First-principles data

crystal, space group, theory, m_h* (harmonic average over directions) [mₑ]
rhombohedral magnesium zinc selenide MgZnSe2, R3m, PBEsol+D3(BJ), 0.305
rhombohedral Cd7S6Se, R3m, PW91, 0.390